Computed values

Within DFT (PBE), a (112̄0)-oriented surface of titanium tantalum carbide (TiTaC₂) in R3̄m (film thickness 7.7 Å) is found to have an electronic density of states near the Fermi level (within about 0.2 eV) of 0.356 states/eV per atom. A (100)-oriented surface of calcium palladium arsenide (CaPd₂As₂) in I4/mmm (film thickness 4.3 Å) was studied in DFT (PBEsol), where its mean nearest-neighbour (NN) spacing equals 2.514 Å, its film thickness measured between the outermost atomic centers equals 2.581 Å and its minimum nearest-neighbour distance equals 2.434 Å. Within DFT (PBE), the Cu_Zn defect (site 5 of 5) in magnesium zinc oxide (Mg₂Zn₅O₇) in R3m (1-in-15 replacement) is found to have a total magnetic moment per cell of 1 Bohr magnetons and a maximum site-projected spin moment of 0.553 Bohr magnetons. Within DFT (PBEsol), the Li-Cd-Sn compound LiCdSn in P6₃/mmc is found to have a ΔEf of -0.19 eV atom⁻¹. Within HSEsol, an isolated sheet of In₂SeS in P3̄m1 (thickness of 2 layers) is found to have an E_vac − E_VBM of 6.34 eV. Within DFT (PBEsol), the (110) surface of NiCuSi in F-43m (3.8 Å film) is found to have a γ_surf of 1.57 J m⁻². A (001)-oriented surface of Ti-Pd compound Ti₂Pd₃ in Cmcm (film thickness 9.1 Å) was studied in EAM (force field), where its γ_surf equals 1.42 J m⁻². tantalum niobium oxide (TaNbO₅) in C2/m was studied in DFT (r2SCAN), where its mean atomic volume equals 13.8 A^3/atom. Within DFT (PBE), the neutral V_Al defect (next to 8 Al, 2 Hf and 2 Nb) in Hf-Nb-Al compound HfNbAl₆ in C2/m (supercell of 48 atoms) is found to have an average outward displacement of the defect's nearest neighbors of -0.022 Å and a maximum host-atom displacement of 0.085 Å. Within r2SCAN+rVV10, 1T-VTe2 in P-3m1 is found to have a magnetization M of 0.43 μ_B/atom. Cs₂HF(112̄0) in R3̄m (film thickness 8.6 Å) was studied in HSE06@PBE, where its electron affinity equals 0.66 eV. Within DFT (PBE), Nb₂Co₂NiPtSi₄ in C222 is found to have a magnetization M of 0.04 μ_B/atom. ZnSiO3 in C2/m was studied in DFT (LDA), where its electron band mass equals 0.33 m_e. An isolated sheet of Bi₄SSeTe₄ in C2/m (1-layer) was studied in r2SCAN+rVV10, where its electron affinity equals 4.43 eV. Within DFT (PBEsol), MgGeN₂ in R3m is found to have an a-axis length of 3.199 Å and a c of 16.20 Å. Within rSCAN, a sheet of BiSbO2Br2 (remark: doubtful: it includes the strain energy of another functional's geometry) is found to have a ΔE_mix vs. isostructural 2D BiOBr and 2D SbOBr of -20.28 meV per atom. scandium aluminum gallium oxide (Sc₂AlGaO₆) in R3 was studied in DFT (PBE) (remark: doubtful), where its reciprocal of the direction-averaged inverse hole effective mass equals 1.075 m_e. Within DFT (r2SCAN), a (101̄0)-oriented surface of cobalt nickel silicide (Co₂NiSi₆) in P3̄m1 (film thickness 13.2 Å) (remark: doubtful: it includes the strain energy of another functional's geometry) is found to have a γ_surf of 2.08 J m⁻². aluminum indium nitride (AlInN₂) in P4/mmm was studied in PW91, where its mean atomic volume equals 11.0 A^3/atom. Within DFT (PBEsol), the Gd-Cu-Al compound GdCuAl₃ in I4mm is found to have a ΔEf of -0.46 eV atom⁻¹. The S_N defect (site 2 of 3) in Hf₃CN₂ in P2/m (1-in-8 replacement) was studied in SevenNet-0 (machine-learned potential), where its substitution energy equals 1.65 eV. Within DFT (PBE), GePb₂ in I4̄m2 is found to have an electronic density of states near the Fermi level (within about 0.2 eV) of 0.322 states/eV per atom. Within HSE03, manganese indium oxide (MnIn₂O₄) in Fd3̄m is found to have a computed maximum bandgap in the neighbourhood of the Fermi energy of 2.004 eV, a computed E_LUMO − E_HOMO of 2.004 eV and a maximum site-projected spin moment of 4.531 Bohr magnetons. Within DFT (PBE), a sheet of HfSn3Se3S5 is found to have an electron affinity of 5.74 eV.